Simulation summary

* GaPdCaGe2 [I4mm]: r²SCAN ε2^inter(0.5 eV) 147, ε2^inter(0.75 eV) 93, ε2^inter(1 eV) 57, ε2^inter(1.25 eV) 30, ε2^inter(1.5 eV) 18, ε2^inter(2 eV) 9.1
* La2Ni3AuSb4 [P-4m2]: r²SCAN ε2^inter(0.5 eV) 62, ε2^inter(0.75 eV) 48, ε2^inter(1 eV) 24, ε2^inter(1.25 eV) 19, ε2^inter(1.5 eV) 23, ε2^inter(2 eV) 17